According to HSE, Sc₂CoGaGe [C2/m] (-4.5% strain applied along the [100] axis) has a theoretical energy band gap of 0.0 eV. At the WC level, Cu₅PdNi₂ [I4/mmm] shows a theoretical energy band gap of 0.0 eV. According to r²SCAN, Mo₂RhNi [Pmmn] has a theoretical energy band gap of 0.0 eV. According to vdW-DF-cx, AgZn₂GaO₄ [Aem2] has a theoretical energy band gap of 0.2 eV.